(110)-oriented monoclinic YMg2Ga4 surface (C2/c, #15) by DFT-r2SCAN (remark: on (110), next to Ga and Y) → Ea(H2* dissociation, r2SCAN) 0.69 eV, r2SCAN H2(g) dissociative chemisorption barrier 0.494 eV, ETS(H2 dissociation, r²SCAN) 0.49 eV
HfCuSiAs (P4/nmm), (112) surface by DFT-r2SCAN (remark: on (112), next to Hf) → Ea(H2* dissociation, r2SCAN) 0.17 eV, ETS(H2 dissociation, r²SCAN) -0.16 eV
(010)-oriented orthorhombic CoTh3Te2 surface (Cmcm, #63) by DFT-r2SCAN (remark: on the Th side of (010), next to Th) → Ea(H2* dissociation, r2SCAN) 0.03 eV, ETS(H2 dissociation, r²SCAN) -0.07 eV
(100)-oriented cubic Y3InO surface (Pm-3m, #221) by DFT-r2SCAN (remark: on the Y2O side of (100), next to Y) → Ea(H2* dissociation, r2SCAN) 0.33 eV, r2SCAN H2(g) dissociative chemisorption barrier 0.007 eV, r2SCAN final-state (FS) energy of H2 split into neighbouring adsorbates -1.96 eV, ETS(H2 dissociation, r²SCAN) 0.01 eV